DFT results

Crystal, Space group, Method, Result
SrBiVO₅, "P1̄, No. 2", r²SCAN, shortest V–O bond length 1.68 Å; shortest Bi–O bond length 2.10 Å; shortest Sr–O bond length 2.51 Å
V₂O₃F₃, "P1, No. 1", r2SCAN+U, shortest V–O bond length 1.60 Å; shortest V–F bond length 1.90 Å